Calculated properties

| Formula | Space group | Case | Method | Result |
|---|---|---|---|---|
| PdAg3Au3In5 | P3m1, No. 156 | - | GGA-PBEsol | density of states within about 0.4 eV of the Fermi level 0.383 states/eV per atom |
| TiZnAl | P63/mmc, No. 194 | under uniaxial strain of -1% in the [1-100] direction | GGA-PBEsol | volume 15 Å³ per atom |
| LaPtAlGe | Cmcm, No. 63 | - | MACE-MPA-0 (machine-learned potential) | energy of formation -1.1 eV per atom |
| Ge2H12B2N2 | P21/c | - | evGW0@r²SCAN | calculated smallest direct gap 6.802 eV |
| CaZrSiGeO7 | P1, No. 1 | - | HSE06 hybrid DFT | longest distance from Ca to its first shell of neighbours 2.692 Å |
| BiSbO4 | Cmc21, No. 36 | - | GGA-PBEsol | lowest optical phonon at the zone centre (negative if imaginary) 55.01 cm⁻¹; mean electronic relative permittivity 5.586; long-wavelength refractive index (mean over directions) 2.364 |
| Cu4Si | I4/m, No. 87 | - | r2SCAN meta-GGA | volume 12 Å³ per atom |
| BaSn2Te3 | P-3m1, No. 164 | under uniaxial strain of +1.2% in the [0001] direction | r2SCAN meta-GGA | volume 36 Å³ per atom |
| Mg6MnO8 | Fm-3m | +1% uniaxial strain along [001] | HSE06 hybrid DFT | largest spin moment on one atom 2.981 μB |
| SnZnSSe | P3m1, No. 156 | biaxial ε∥ = +3%, (0001) plane | LAK | calculated band gap 1.2 eV |
| Cd3BeS2Te2 | Pm, No. 6 | biaxial ε∥ = +0.75%, (001) plane | HSE06 hybrid DFT | calculated smallest direct gap 1.286 eV; hole mass (harmonic mean over directions) 0.314 m_e; energy relative to the unstrained cell 0.714 meV/atom; mean in-plane stress, positive in tension 0.700 GPa |
| CaNiCoC2 | I-4m2 | - | HISS | volume 11 Å³ per atom |